compound & system & theory & remark & result \\
\hline
(101) face of α-cristobalite (SiO$_2$) bearing 4.9 single silanol groups per square nanometer & reaction O-H* + MoCl5 → O-MoCl4* + HCl, cell footprint 1.63 nm² & r2SCAN+rVV10 & this method missed its lab check on barriers; a higher saddle may lie on the way; includes a surface proton's move & activation energy from the adsorbed state 0.06 eV \\
one-OH-one-H-per-dimer Si(100)-(2×1) with all OH on the same side of the row & etch step (*Si)2(*SiH)Si(OH) + HF(g) → (*Si)(*SiH)SiF(OH) + *SiH (HF breaking the Si-Si back bond), simulation cell with a 1.18 nm² cross-section parallel to the surface & ωB97M-V//r2SCAN+rVV10 & r2SCAN+rVV10 missed its lab check on barriers & activation barrier relative to the adsorbed state 1.91 eV; energy of the TS referenced to the separated reactants 1.24 eV; reverse barrier 2.17 eV \\
H/Si(001)-(2×1), H-covered everywhere but the reaction site & reaction Ge2H6(g) → Ge2H5* + H* (dissociative adsorption) at the two atoms of one dimer (bare Ge and bare Ge), cell cross-section 2.36 nm² parallel to the surface & rev-vdW-DF2//r2SCAN+rVV10 & r2SCAN+rVV10 missed its lab check on barriers & activation barrier relative to the adsorbed state 0.57 eV; apparent barrier referenced to separated reactants 0.07 eV; reverse barrier 1.88 eV; overall energy barrier (largest rise from any state to a later one) 0.57 eV \\